Task: estimate the r2SCAN+rVV10 result for a surface In atom (bonded to 5 O, and to Cl of the adsorbate; 0.9 Å below the adsorbate-free surface's top heavy atom; one of 2 alike) beside reacted HCl (split into Cl (on In) and H (on O)) on (111)-oriented bixbyite In₂O₃ with a bare surface (θ = 0.56 nm⁻²) (remark: other products may be lower).
Answer: distance from In to its nearest bonded O neighbour 2.12 Å, largest bond length d(In–O) 2.29 Å and indium–chlorine bond distance to the adsorbate 2.65 Å